Calculations on the O atom (of those within 4 Å) whose 1s level changes most at an O vacancy holding two H (charge 0) in amorphous InGaZnO4 (cooled at 3 K/ps) with HSE06 on r2SCAN geometries (remark: such values missed their lab check; a learned potential made the glass; some sites include a lasting rearrangement of the glass) yield a ¹⁷O C_Q magnitude (mean of 7 sites) of 4.82 MHz, a smallest absolute ¹⁷O quadrupole coupling constant C_Q among 7 sites of 2.33 MHz, a largest absolute ¹⁷O quadrupole coupling constant C_Q among 7 sites of 6.44 MHz and a 1σ variation over 7 sites in the unsigned ¹⁷O NMR quadrupolar coupling C_Q of 1.68 MHz.